When Bi4SeS3I4 [Pm] is calculated with PBEsol (remark: doubtful), the orientationally averaged effective hole mass (harmonic average) is 1.533 mₑ. When GaAlS3 [Cc] is calculated with r2SCAN, the orientationally averaged effective hole mass (harmonic average) is 1.422 mₑ.